* amorphous Si$_3$N$_4$ film surface with NH$_2$ and NH site densities of 4.3 and 4.3 nm⁻², respectively, benzoic acid adsorbed, lateral cell area: 1.16 nm²: rev-vdW-DF2//r2SCAN+rVV10 (remark: not checked against measurements; one patch of a glass that a learned potential made; the slab has a lower form) molecular adsorption energy (negative if bound) -1.09 eV
* Cu native-oxide surrogate, Cu$_2$O(100) with 5.6 bridging OH per square nanometer, reaction Ru(tmm)(CO)3 → Ru(tmm)(CO)2* + CO (Ru(tmm)(CO)3 = tricarbonyl(trimethylenemethane)ruthenium) at a full inhibitor layer of acetic acid (bound by AcOH + OH* → C2H3O2* + H2O; 5.6 per nm²), lateral cell area: 1.43 nm²: HSE06-D3(BJ)//r2SCAN+rVV10 (remark: not checked against measurements; a surface atom is drawn up, over an unknown barrier; from a constrained structure, not a true saddle; its electronic state is in doubt) transition-state energy (relative to the separated reactants) 5.39 eV, activation barrier (from the adsorbed state) 5.83 eV, shift of the transition-state energy by the inhibitor (inhibited less uninhibited surface, each at its best site) 4.37 eV
* MeOH adsorbed on hydroxylated α-Al2O3(0001), with 15.3 bridging OH per nm², non-dissociative adsorption, θ = 0.73 nm⁻²: r2SCAN+rVV10 shortest hydrogen bond (O-H···O, from the adsorbate's H to the acceptor) 1.65 Å, largest change in O-H bond length on adsorption 0.033 Å, largest change in C-O bond length on adsorption -0.004 Å, largest change in C-H bond length on adsorption 0.003 Å
* aqueous-phase reaction between H$_2$O$_2$ and Zr(OH)$_3$(OHf(OH)$_3$) producing Hf(OH)$_3$(OOH) and Zr(OH)$_4$, pure water as a continuum only, non-dissociated solutes at 1 mol/L: DLPNO-CCSD(T)/CBS//B3LYP-D4 plus ωB97M-V/SMD solvation (remark: checked against only a few measurements) Gibbs energy of reaction at 25 °C 5.3 kJ/mol
* O-site N dopant in amorphous InGaZnO (In/Ga/Zn = 4/1/1), O site originally coordinated by three In at 2.07, 2.10 and 2.23 Å, Fermi level at the CBM, relative to ½N$_2$ and ½O$_2$: HSE (remark: a learned potential made the glass; not checked against measurements, and a related check on crystals missed; one site in one model) formation energy (charge +1) 4.50 eV, formation energy (charge -1) 4.39 eV
* gas-phase dissociation Ge(OH)(Me-amd) → Ge(Me-amd) + OH, Me-amd: N,N'-dimethylacetamidinato: PBE0-D3(BJ)//ωB97X-D3(BJ) (remark: not checked against measurements) bond dissociation energy at 0 K 3.98 eV
* loss of OAc from gas-phase In(OAc)$_2$⁺ to form In(OAc)⁺: ωB97M-V//ωB97X-D3(BJ) (remark: not checked against measurements) dissociation energy at 0 K 4.09 eV
* Ag$_2$Ca (space group Imma), r2SCAN-relaxed structure, a < b < c: PBEsol + Boltzmann transport with a constant mean free path (remark: the same calculation in r2SCAN missed its lab check) apparent carrier density from the size of the mean Hall coefficient at 295 K 1.59 ×10²² cm⁻³, Hall mobility at 295 K per nm of mean free path 2.59 cm²/(V s)
* beta-Ga2O3 (space group C2/m), Nb on Ga's site, octahedral Ga site, charge +2, no free-carrier scattering, 1e20 defects/cm³: PBEsol (partly with r2SCAN force constants) + T-matrix and Boltzmann transport (remark: the same calculation in r2SCAN missed its lab check on dopants that give free carriers; the defect's scattering is probably a little low; the longest shear waves are probably too slow) mean phonon-defect scattering rate (1 THz) 0.86 ns⁻¹
* Be-substituted rocksalt MgO (2 Be_Mg per 16-f.u. cell), one quasi-random cell, (111) film at +2% biaxial strain, space group P1, pseudocubic axes a ≤ b ≤ c, single domain at 0 K and fixed strain: DFT-LDA (remark: not checked against measurements; r2SCAN+rVV10 misses the rise in permittivity seen in real (Be,Mg)O films) permittivity between fields of ±1 MV/cm (normal to the film) 10.1, polarization induced by 1 MV/cm (normal to the film) 0.81 μC/cm², energy density stored at 1 MV/cm (normal to the film) 0.40 J/cm³
* polar orthorhombic (Pca21) ZrO2 with Y on 6.25% of the cation sites and compensating vacancies on 1.56% of the O sites, clamped to the polar phase's (001) plane at +2% biaxial strain, in its own lowest orientation, one quasi-random Zr30Y2O63 cell: DFT-LDA (remark: not checked against measurements) shortest edge of the pseudocubic cell 4.964 Å, middle edge of the pseudocubic cell 5.132 Å, longest edge of the pseudocubic cell 5.325 Å
* non-crystalline In–Ga–Zn oxide with [In]:[Ga]:[Zn] = 3:1:2, O atom (bonded to 2 In and 1 Zn; 3.21 Å from the defect) at an O vacancy holding one H (charge +1; as H on metal; the missing O was bonded to 3 In; nearest metals In at 2.0 Å, In at 2.0 Å, In at 2.2 Å, Ga at 3.5 Å and Zn at 3.7 Å): HSE06 on r2SCAN geometries (remark: such values missed their lab check; a learned potential made the glass) quadrupole coupling C_Q of ¹⁷O 3.57 MHz